Q: What does PBEsol give for BrIN2Sr4 (R-3m, #166)?
A: The ΔEf is -1.3 eV per atom.

Q: What does MACE-MPA-0+D3(BJ) (machine-learned potential) give for Bi4S3Te3 (R3m)?
A: The ΔEf is -0.4 eV per atom.

Q: What does r2SCAN give for C7Mo3Si4 (R3m, #160)?
A: The ΔEf is 0.1 eV per atom.

Task: estimate the mBEEF result for Se3V2 (R-3c, #167).
Answer: ΔEf -0.6 eV per atom

Task: estimate the optB88-vdW result for C5H13Cl3N2Mn (P2_1, #4) (remark: doubtful: it includes the strain energy of another functional's geometry).
Answer: ΔEf -0.5 eV per atom

Task: estimate the rev-vdW-DF2 result for Al3Co2Pt (P4/mmm, #123).
Answer: ΔEf -0.7 eV per atom

Task: estimate the HSE06 result for CsCl-type HfIr (remark: doubtful: it includes the strain energy of another functional's geometry).
Answer: ΔEf -1.0 eV per atom
Experiment gives HfIr (phase not stated) a formation enthalpy of -196.1 kJ/mol (crystal structure not reported).

Q: What does BEEF-vdW give for ClFLi (I4/mmm, #139)?
A: The ΔEf is -1.9 eV per atom.

Q: What does RPA@PBEsol give for chromium aluminum carbide (R3m, #160) (remark: doubtful: it includes the strain energy of another functional's geometry)?
A: The ΔEf is -0.2 eV per atom.

Task: estimate the r2SCAN result for Ba2In7Pd (P-4m2, #115).
Answer: ΔEf -0.5 eV per atom

Q: What does LDA give for HSScSe (Cmc2_1, #36) (remark: doubtful: it includes the strain energy of another functional's geometry)?
A: The ΔEf is -1.2 eV per atom.

Q: What does r2SCAN give for Ti4FeRh (P4/mmm)?
A: The ΔEf is -0.4 eV per atom.

Q: What does r2SCAN give for SrPb2Te3 (P-3m1)?
A: The ΔEf is -1.0 eV per atom.

Q: What does RPA@PBEsol give for Al5Fe (P-62m, #189) (remark: doubtful: it includes the strain energy of another functional's geometry)?
A: The ΔEf is -0.1 eV per atom.

Q: What does SG4 give for Sc2InSe (P63/mmc)?
A: The ΔEf is -1.0 eV per atom.

Task: estimate the MACE-MPA-0+D3(BJ) (machine-learned potential) result for Sc3SbSe2Te4 (Pm).
Answer: ΔEf -1.1 eV per atom